LAK on r²SCAN geometries gives an O atom (bonded to 1 In, 1 Ga and 1 Zn; 3.21 Å from the defect) at an O vacancy (charge +2; the missing O was bonded to 3 In and 1 Ga; nearest metals In at 2.4 Å, In at 2.6 Å, Ga at 2.7 Å, In at 3.0 Å and Zn at 3.6 Å) in amorphous InGaZnO4 of low density (4.75 g/cm³) (remark: such values missed their lab check; a learned potential made the glass; the structure isn't a minimum in HSE06; includes a lasting rearrangement of the glass) a quadrupole coupling C_Q of ¹⁷O of 4.94 MHz.